Crystal & Symmetry & System & Theory & Result \\
\hline
scandium hafnium nitride (Sc$_{2}$Hf$_{3}$N$_{4}$) & P$\bar{3}$m1 & (10$\bar{1}$0) facet, outermost layer ScHfN, subsurface HfN$_{2}$ & DFT (r2SCAN) & out-of-plane displacement of outer scandium atoms (positive away from the slab centre) -0.20 angstrom; out-of-plane displacement of outer hafnium atoms (positive away from the slab centre) -0.15 angstrom; out-of-plane displacement of outer nitrogen atoms (positive away from the slab centre) -0.26 angstrom \\
E-phase Mg$_{3}$Cr$_{2}$Al$_{18}$(110) surface & - & outermost layer half a layer of MgCr, subsurface 2 Al & DFT (r2SCAN) & out-of-plane displacement of outer magnesium atoms (positive away from the slab centre) -0.20 angstrom; out-of-plane displacement of outer chromium atoms (positive away from the slab centre) 0.01 angstrom \\
calcium gold arsenide (CaAuAs) & P6$_{3}$/mmc & (10$\bar{1}$2) facet, outermost layer AuAs, subsurface 2 Ca & DFT (r2SCAN) & out-of-plane displacement of outer gold atoms (positive away from the slab centre) -0.36 angstrom; out-of-plane displacement of outer arsenic atoms (positive away from the slab centre) -0.04 angstrom \\
Ba$_{3}$MnSb$_{2}$O$_{9}$(021) surface & C2/c & outermost layer BaO, subsurface half a layer of Mn and Ba$_{2}$O$_{6}$ & r²SCAN+U & out-of-plane displacement of outer oxygen atoms (positive away from the slab centre) 0.06 angstrom; out-of-plane displacement of outer barium atoms (positive away from the slab centre) -0.27 angstrom \\
Ru-Mn-Al compound Ru$_{2}$MnAl & Fm$\bar{3}$m & (111) facet, outermost layer half a layer of Mn, subsurface Ru & DFT (r2SCAN) & out-of-plane displacement of outer manganese atoms (positive away from the slab centre) -0.05 angstrom \\
B20 RhSi & P213 & (100) surface, ending in RhSi over RhSi & DFT (r2SCAN) & out-of-plane displacement of outer silicon atoms (positive away from the slab centre) -0.14 angstrom; out-of-plane displacement of outer rhodium atoms (positive away from the slab centre) -0.13 angstrom \\
lithium hydrogen sulfate(011) surface & P2$_{1}$/c & outermost layer HO, subsurface O & r²SCAN+rVV10 & out-of-plane displacement of outer oxygen atoms (positive away from the slab centre) -0.26 angstrom; out-of-plane displacement of outer hydrogen atoms (positive away from the slab centre) -0.18 angstrom \\
cesium nickel bromide(10$\bar{1}$0) surface & P6$_{3}$/mmc & outermost layer Cs, subsurface Br & r²SCAN+U+rVV10 & out-of-plane displacement of outer cesium atoms (positive away from the slab centre) -0.23 angstrom \\
full-Heusler Co$_{2}$FeSi(111) surface & - & outermost layer half a layer of Fe, subsurface Co & DFT (r2SCAN) & out-of-plane displacement of outer iron atoms (positive away from the slab centre) -0.14 angstrom \\
silver cadmium gallium selenide (AgCd$_{2}$GaSe$_{4}$) & I$\bar{4}$2m & (101) facet, outermost layer half a layer of Ag, subsurface Se & r²SCAN+rVV10 & out-of-plane displacement of outer silver atoms (positive away from the slab centre) -1.11 angstrom \\
strontium yttrium iron oxide (Sr$_{3}$YFeO$_{6}$) & R$\bar{3}$c & (11$\bar{2}$0) facet, outermost layer 2 Sr, subsurface 2 O & r²SCAN+U & out-of-plane displacement of outer strontium atoms (positive away from the slab centre) -0.23 angstrom \\
Zr2CO & C2/c & (110) surface, ending in ZrO over O & DFT (r2SCAN) & out-of-plane displacement of outer zirconium atoms (positive away from the slab centre) -0.16 angstrom; out-of-plane displacement of outer oxygen atoms (positive away from the slab centre) -0.28 angstrom \\
calcium magnesium metasilicate(010) surface & C2/c & outermost layer Mg, subsurface 2 O & DFT (r2SCAN) & out-of-plane displacement of outer magnesium atoms (positive away from the slab centre) -0.92 angstrom \\
C$_{12}$H$_{24}$INaO$_{6}$(11$\bar{2}$0) surface & R$\bar{3}$ & outermost layer half a layer of H$_{6}$C$_{2}$, subsurface C & r²SCAN+rVV10 & out-of-plane displacement of outer carbon atoms (positive away from the slab centre) 0.53 angstrom \\
barite-type lead sulfate(210) surface & - & outermost layer O, subsurface O and PbSO$_{2}$ & DFT (r2SCAN) & out-of-plane displacement of outer oxygen atoms (positive away from the slab centre) 0.26 angstrom \\
lead aluminate(100) surface & Ama2 & outermost layer half a layer of PbO, subsurface AlO & DFT (r2SCAN) & out-of-plane displacement of outer lead atoms (positive away from the slab centre) -0.19 angstrom; out-of-plane displacement of outer oxygen atoms (positive away from the slab centre) 0.01 angstrom \\
Sn2OF5 & C2/m & (001) surface, ending in half a plane of Sn over F & DFT (r2SCAN) & out-of-plane displacement of outer tin atoms (positive away from the slab centre) -0.42 angstrom \\
yttrium hafnium nitride (Y$_{2}$Hf$_{2}$N$_{3}$) & C2/m & (100) facet, outermost layer half a layer of N, subsurface Y & DFT (r2SCAN) & out-of-plane displacement of outer nitrogen atoms (positive away from the slab centre) -0.35 angstrom \\
La-Mg-Ni-Sn compound LaMgNiSn$_{2}$ & P4/nmm & (100) facet, outermost layer LaMgNiSn$_{2}$, subsurface LaMgNiSn$_{2}$ & DFT (r2SCAN) & out-of-plane displacement of outer lanthanum atoms (positive away from the slab centre) -0.21 angstrom; out-of-plane displacement of outer magnesium atoms (positive away from the slab centre) 0.06 angstrom; out-of-plane displacement of outer nickel atoms (positive away from the slab centre) -0.18 angstrom; out-of-plane displacement of outer tin atoms (positive away from the slab centre) 0.14 angstrom \\
gadolinium cobalt silicide (GdCoSi) & P4/nmm & (103) facet, outermost layer Gd$_{0.5}$Si$_{0.5}$ (out of GdCoSi), subsurface 0.5 Co (out of GdCoSi), GdCo$_{0.5}$Si (out of GdCoSi), Gd$_{0.5}$CoSi$_{0.5}$ (out of GdCoSi) and GdCoSi & DFT (r2SCAN) & out-of-plane displacement of outer gadolinium atoms (positive away from the slab centre) -0.11 angstrom; out-of-plane displacement of outer silicon atoms (positive away from the slab centre) -0.13 angstrom \\
KCrV2O7 & P2/c & (11-2) surface, ending in half a plane of O over half a plane of O and O & r²SCAN+U & out-of-plane displacement of outer oxygen atoms (positive away from the slab centre) -0.02 angstrom \\
Cd2SeS & P3m1 & (11-20) surface, ending in Cd2SeS over Cd2SeS & r²SCAN+rVV10 & out-of-plane displacement of outer selenium atoms (positive away from the slab centre) 0.34 angstrom; out-of-plane displacement of outer sulfur atoms (positive away from the slab centre) -0.01 angstrom \\
niobium selenide (Nb$_{2}$Se$_{9}$) & P$\bar{1}$ & (01$\bar{1}$) facet, outermost layer 3 Se, subsurface 2 Se & r²SCAN+rVV10 & out-of-plane displacement of outer selenium atoms (positive away from the slab centre) 0.01 angstrom \\
Ba2Ca(HPO4)2(H2PO4)2 & P21/c & (011) surface, ending in BaHO2 over HO & DFT (r2SCAN) & out-of-plane displacement of outer oxygen atoms (positive away from the slab centre) 0.00 angstrom; out-of-plane displacement of outer hydrogen atoms (positive away from the slab centre) -0.98 angstrom; out-of-plane displacement of outer barium atoms (positive away from the slab centre) -0.31 angstrom \\
lanthanum cobalt germanide (LaCo$_{2}$Ge$_{2}$) & I4/mmm & (103) facet, outermost layer Co, subsurface Ge & DFT (r2SCAN) & out-of-plane displacement of outer cobalt atoms (positive away from the slab centre) -0.34 angstrom \\
K2NdP2S7 & P21/c & (001) surface, ending in KS over P & r²SCAN+rVV10 & out-of-plane displacement of outer potassium atoms (positive away from the slab centre) -0.40 angstrom; out-of-plane displacement of outer sulfur atoms (positive away from the slab centre) 0.05 angstrom \\
Sr-Ir compound Sr$_{2}$Ir & Fm$\bar{3}$m & (331) facet, outermost layer Sr, subsurface Ir & DFT (r2SCAN) & out-of-plane displacement of outer strontium atoms (positive away from the slab centre) -0.06 angstrom \\
tetragonal copper manganese arsenide(100) surface & P4/nmm & outermost layer MnCuAs, subsurface MnCuAs & DFT (r2SCAN) & out-of-plane displacement of outer manganese atoms (positive away from the slab centre) -0.29 angstrom; out-of-plane displacement of outer copper atoms (positive away from the slab centre) -0.20 angstrom; out-of-plane displacement of outer arsenic atoms (positive away from the slab centre) 0.15 angstrom \\
BiScV2O8 & P-3m1 & (11-20) surface, ending in 2 O over BiScV2O4 & DFT (r2SCAN) & out-of-plane displacement of outer oxygen atoms (positive away from the slab centre) -0.13 angstrom \\
tantalum sulfide (TaS$_{4}$) & C2/c & (010) facet, outermost layer S, subsurface 2 S & r²SCAN+rVV10 & out-of-plane displacement of outer sulfur atoms (positive away from the slab centre) 0.04 angstrom \\
FePt2Zn & P4/mmm & (100) surface, ending in half a plane of FeZn over 2 Pt & DFT (r2SCAN) & out-of-plane displacement of outer iron atoms (positive away from the slab centre) -0.25 angstrom; out-of-plane displacement of outer zinc atoms (positive away from the slab centre) -0.07 angstrom \\
lanthanum vanadium oxide (La$_{11}$V$_{4}$O$_{26}$) & P$\bar{1}$ & (11$\bar{2}$) facet, outermost layer O (out of 6 O), subsurface 5 O (out of 6 O) and 2 O & DFT (r2SCAN) & out-of-plane displacement of outer oxygen atoms (positive away from the slab centre) -0.46 angstrom \\